First-principles data

formula; space group; functional; remark; ΔE_mix vs. P63/mmc CaNiSi2 and P63/mmc CaCuSi2 [meV per atom]
Ca2CuNiSi4; Imm2, orthorhombic; DFT-LDA; doubtful: it includes the strain energy of another functional's geometry; -10.49